At the HSE06 on r2SCAN geometries level, a Zn atom (bonded to 4 O; 3.24 Å from the defect) at an O vacancy holding one H (charge +1; as H on metal; the missing O was bonded to 1 In, 1 Ga and 1 Zn; nearest metals Ga at 1.8 Å, In at 2.0 Å, Zn at 2.8 Å, In at 3.4 Å and Zn at 3.7 Å) in amorphous In-Ga-Zn oxide (In:Ga:Zn = 5:1:6) (remark: such values missed their lab check; a learned potential made the glass) shows a quadrupole coupling C_Q of ⁶⁷Zn of -18.1 MHz.
At the LAK on r2SCAN geometries level, a Zn atom (bonded to 4 O; 3.49 Å from the defect) at an O vacancy holding one H (charge -1; as H on metal; the missing O was bonded to 2 In, 1 Ga and 1 Zn; nearest metals In at 1.8 Å, In at 1.9 Å, In at 2.7 Å, In at 3.3 Å and Ga at 3.6 Å) in non-crystalline In–Ga–Zn oxide with [In]:[Ga]:[Zn] = 5:1:3 (remark: such values missed their lab check; a learned potential made the glass; it may ionize in a larger cell; metals trap two of the electrons, and in HSE06 such forms are almost never as stable as charge +1) shows a quadrupole coupling C_Q of ⁶⁷Zn of 16.4 MHz.
According to LAK on r2SCAN geometries, a Zn atom (bonded to 5 O; 3.73 Å from the defect) at an O vacancy (charge +2; the missing O was bonded to 1 In, 1 Ga and 2 Zn; nearest metals Ga at 2.0 Å, Zn at 2.1 Å, Zn at 2.2 Å, In at 2.4 Å and Ga at 3.5 Å) in amorphous InGaZnO4 (remark: such values missed their lab check; a learned potential made the glass) has a quadrupole coupling C_Q of ⁶⁷Zn of -21.9 MHz.
At the r2SCAN meta-GGA level, a Zn atom (bonded to 4 O; 3.40 Å from the defect) at an O vacancy (charge 0; the missing O was bonded to 3 In and 1 Zn; nearest metals Zn at 1.8 Å, In at 2.1 Å, In at 2.6 Å, In at 2.7 Å and Ga at 3.1 Å) in non-crystalline In–Ga–Zn oxide with [In]:[Ga]:[Zn] = 4:2:3 (remark: such values missed their lab check; a learned potential made the glass) shows a quadrupole coupling C_Q of ⁶⁷Zn of 23.6 MHz and a field-gradient asymmetry η of 0.23.